DFT results

Crystal  System  Theory  Remark  Result
polar orthorhombic (Pca21) HfO2 with Ce on 37.5% of the cation sites  stress-free, one quasi-random Hf20Ce12O64 cell, single domain, axis 1 the long one and 3 along the polarization as counted from fluorite  HSE06 hybrid DFT  not checked against measurements; the polar phase is strongly distorted  piezoelectric coefficient d31 1.1 pm/V; piezoelectric coefficient d32 -0.3 pm/V; piezoelectric coefficient d15 -2.5 pm/V; piezoelectric coefficient d24 7.9 pm/V
wurtzite GaN with Hf on 18.8% of the cation sites and compensating vacancies on 6.25% of the cation sites  stress-free, one quasi-random Ga36Hf9N48 cell, single domain  r²SCAN+rVV10  this method missed its lab check  piezoelectric coefficient d31 -3.3 pm/V; piezoelectric coefficient d15 -3.7 pm/V